Simulation summary

orthorhombic intermetallic Er2Pt9Ga3(110) surface (Cmcm)
functional: r2SCAN
WF: 4.8 eV